Within rev-vdW-DF2//r2SCAN+rVV10, HfCl4 adsorbed on a full inhibitor layer of bis(dimethylamino)dimethylsilane (bound by SiMe2(NMe2)2 + H* → SiC4H12N* + C2H7N; 2.3 per nm²), less one molecule per cell, on hydroxylated ZrO2(-111) in the monoclinic phase, with 4.5 bridging OH/nm² (supercell area of 1.33 nm²) (remark: not checked against measurements; includes a rearrangement of the surface) is found to have a ΔE_ads for the molecularly adsorbed state (negative = stable) of -2.75 eV. RuO(OH)* + H* → RuO* + H2O* on Ru(0001) was studied in harmonic transition-state theory on r2SCAN+rVV10//rev-vdW-DF2 (remark: the same calculation in rev-vdW-DF2 missed its lab check on barriers; the saddle is only one stage's, and another may be higher; DFT didn't follow the whole path; the saddle is mainly another motion than the bond's breaking), where its common logarithm of the rate constant of the forward reaction in s⁻¹ per site, at 200 °C and unit coverages equals -0.4, its common logarithm of the rate constant of the forward reaction in s⁻¹ per site, at 300 °C and unit coverages equals 2.1, its common logarithm of the rate constant of the forward reaction in s⁻¹ per site, at 400 °C and unit coverages equals 3.9 and its log10 of the reverse reaction rate per site in s⁻¹ at unit coverages and 300 °C equals 9.5. The etch step SF4(g) → F (on 1 Hf) + F (on 2 Hf) + SF2 (on 1 O) (SF4 breaking its S-F bond) on bare m-HfO2(001) surface (cell area 1.06 nm²) was studied in r2SCAN+rVV10 (remark: the surface is metastable, as it has a lower form), where its ΔE_ZPE for the reaction, from isolated reactants to product equals 0.03 eV. nitrogen incorporated in place of oxygen in an amorphous Ga-Zn-O network (Ga-to-Zn ratio of 5 to 1) (at an O site with original bond lengths of 1.84 and 1.86 Å (Ga–O) and 2.03 Å (Zn–O)) was studied in HSE06 (relaxed in HSE06) (remark: a learned potential made the glass; not checked against measurements, and a related check on crystals missed; one site in one model), where its reaction energy ΔE for V_O (charge 0) + ½N2 → filled site (charge -1) with EF at the conduction band minimum (negative if favourable) equals -0.72 eV and its reaction energy ΔE for V_O (charge +2) + ½N2 → filled site (charge -1) with EF at the conduction band minimum (negative if favourable) equals -2.49 eV. Within PBEsol on r2SCAN geometries, Si_i in amorphous Ti35Al15N50 (initial guess: largest voids, structure relaxed, mean across sites) (remark: not checked against measurements; a learned potential made the glass) is found to have an E_sol (ref. bulk Si) of 0.19 eV. Within DFT (r2SCAN), an In atom (bonded to 5 O at 2.05 to 2.22 Å) in reduced-density amorphous InGaZnO4 (ρ = 4.75 g cm⁻³) (pristine, quenched model 4) (remark: such values missed their lab check, which had only other elements; a learned potential made the glass; the sign means little, as η is near 1) is found to have a ¹¹⁵In quadrupolar coupling constant C_Q of 93 MHz and an electric field gradient asymmetry parameter of 0.97. the cleavage of adsorbed SiH2Cl2 into adsorbed SiHCl2 and one H adatom on the Si-terminated (021) face of TiSi2 in the C49 structure (lattice constants ordered a < c < b) was studied in harmonic transition-state theory on rev-vdW-DF2 (remark: this method missed its lab check on barriers; no saddle was found on the path), where its log10 of the forward rate constant in s⁻¹ at 200 °C equals 12.2, its log10 of the forward rate constant in s⁻¹ at 300 °C equals 12.4, its log10 of the forward rate constant in s⁻¹ at 400 °C equals 12.4, its log10 of the reverse reaction rate per site in s⁻¹ at unit coverages and 300 °C equals 4.2 and its log10 of the reaction probability per gas-surface collision at 300 °C equals -0.9. Within r2SCAN+rVV10, the reaction GeH3* → GeH2* + H* (decomposition of an adsorbed fragment; the group's H moves to a surface Ge atom that is three or more bonds from its site, and its Ge atom bonds to a surface Ge atom that is two bonds from its site) at the two atoms of one dimer (Ge-GeH3 and Ge-H) on otherwise bare Si(001)-2×1 with a single-atomic-layer Ge termination (surface supercell of 2.36 nm²) (remark: a state with two lone dangling bonds may have a lower, spin-polarized form) is found to have a length of the newly formed H-Ge bond in the product of 1.54 Å and a Ge-Ge internuclear distance across the new bond in the optimized product structure of 2.51 Å. InEt3 adsorbed on bare Cu(111) (molecularly adsorbed at 0.67 per nm²) was studied in r2SCAN+rVV10 (remark: at best metastable, as a reacted form is lower in r2SCAN+rVV10), where its adsorption-induced deformation energy of the surface equals 0.01 eV, its distortion energy of the adsorbate, E_dist,ads equals 0.46 eV, its interaction energy between the deformed adsorbate and the deformed surface equals -2.00 eV and its change in nonlocal dispersion energy on adsorption equals -0.73 eV. Within LC-ωPBE-D3(BJ)/SMD//B3LYP-D4, the aqueous oxidation of the Ge-H bond of GeH(GeH3)2-H (a cluster model of germanium) by H2O2 with HCl (3 further explicit waters, etchant at 1 mol/L, its parts already together, one-step oxidation) (remark: this method missed its lab check) is found to have a Gibbs free energy of the reactant complex relative to the separated reactants at 25 °C of 26.2 kJ/mol, a ΔG(separated reactants → TS, 25 °C) for concerted formation of Ge–O and H–O and cleavage of Ge–H and O–O of 145.3 kJ/mol and a G(product complex) − G(separated reactants) at 25 °C of -360.7 kJ/mol. The reaction O-AlMe2* → O-Al(CH2)* + CH4 (hydrogen transfer between ligands; following O-H* + AlMe3 → O-AlMe2* + CH4; the grafted Al is bonded to one O and one OH of the surface) on low-cristobalite SiO2(101) with 4.9 single silanol groups per square nanometre (surface supercell of 1.63 nm²) was studied in r2SCAN+rVV10 (remark: not checked against measurements; other bonds change too), where its ΔE_rxn (separated products) equals -0.83 eV, its ΔE(ads. products), pre-desorption reaction energy equals -0.97 eV and its product desorption energy equals 0.14 eV. Within r2SCAN on HSE06 geometries, B on Si's site next to interstitial Fe in diamond cubic Si in Fd-3m (charge 0, spin 3/2, about C3v symmetry, nucleus: Si with 4 Si at 2.36 to 2.39 Å and 1 Fe at 2.81 Å, 2.81 Å from the atom with the most spin, mean of 3 alike) (remark: the isotropic part lacks core polarization) is found to have a ²⁹Si a_iso of -6.19 MHz and an axial spin-dipolar term b of the ²⁹Si A-tensor (A∥ = a_iso + 2b) of 1.00 MHz.